Compound, Space group, Theory, Misfit strain for the best symmetry-preserving match to Fe(001) [%], Area of the smallest cell lattice-matched to iron (001) to within 2% [Å²], Misfit strain for the best simple symmetry-preserving match to Fe(001) [%], in-plane strain for the best simple epitaxial match to the iron (001) substrate [%]
KCoO2, No. 122, r²SCAN, 0.7, 33, 0.7, 0.7